compound & symmetry & theory & remark & result \\
\hline
Ag$_{3}$Rh$_{3}$Ir$_{6}$Al$_{4}$ & Cm & MACE-MPA-0 (machine-learned potential) & without LO-TO splitting & ω$_{max}$(Γ) 333 cm-1 \\
La$_{2}$NiTiO$_{6}$ & R-3 & DFT-r2SCAN & not the ground state; doubtful & m$_{h}$* (harmonic average over directions) 0.895 mₑ \\